First-principles data

CuI on Al-terminated theta-phase CuAl₂(001) with a preadsorbed hydrogen density of 19.2 × 10¹⁴ atoms/cm² (in-plane cell area 1.46 nm²) was studied in rev-vdW-DF2, where its d(Cu_ads–Al_surf), shortest equals 2.50 Å, its minimum Cu-Cu bond length between adsorbate and surface equals 2.60 Å, its d(I_ads–Al_surf), shortest equals 2.63 Å and its d(Cu–I) in the adsorbate equals 2.72 Å.